Computed values

| Compound | Theory | Remark | Reaction energy with each species adsorbed separately [eV] |
|---|---|---|---|
| the reaction Mo(CO)4* → Mo(CO)3* + CO* on Si-terminated hexagonal MoSi2(10-11) | r2SCAN+rVV10//rev-vdW-DF2 | this method puts whole depositions too far uphill | -0.73 |
| elementary step MoCl4* + SiCl3* → MoCl3* + SiCl4* on Si-terminated Mo3Si(110) | r2SCAN+rVV10//rev-vdW-DF2 | this method puts whole depositions too far uphill | 0.57 |